First-principles data

formula  system  theory  remark  result
S diffusion along the Σ13 (431)[-111] symmetric tilt grain boundary in fcc Cu  -  GGA-PBEsol  the same calculation in r2SCAN missed its lab check  segregation energy from its most stable site in bulk Cu (negative if bound) -1.01 eV
Si-Si cleavage by OH⁻(aq) in silicon modeled as the SiH₃-SiH₃ cluster  2 added explicit waters, c(etchant) = 1 mol/L, along the associative path  PBE0-D3(BJ)/SMD//B3LYP-D4  this method missed its lab check; in ωB97M-V/SMD it lies below a neighboring minimum, so is no barrier from that side  Gibbs energy of the second transition state relative to the separated reactants (Si-Si breaks, 25 °C) 29.4 kJ/mol
SiO₂(0001) (α-quartz, 9.7 F per nm²) after adsorbing 4.2 HF per nm²  removal of one surface atom as H2O(g), simulation cell with a 1.44 nm² cross-section parallel to the surface  RPBE//r2SCAN+rVV10  not checked against measurements; a rebuilt layer, which a real surface needn't reach; an upper bound  removal energy (at the easiest site found, with any ligands taken from the surface) 0.46 eV
SiO₂-capped Si₀.₇₅Ge₀.₂₅(001) pseudomorphically strained to silicon  Si atom (bonded to 4 Si at 2.37 to 2.61 Å; 2.1 Å from the defect's centre; 6.6 Å into the Si0.75Ge0.25 from the interface) at a Ge vacancy (charge -2; 7.7 Å into the Si0.75Ge0.25 from the interface) in a stack  r2SCAN ΔSCF on HSE06 geometries  atoms' shifts narrowly missed their lab check; one small model of the interface; the alloy is an ordered stand-in; the frozen core made Si's shifts 12% too large in test molecules  core-level Si 2p binding-energy shift (relative to the same atom without the defect) -0.92 eV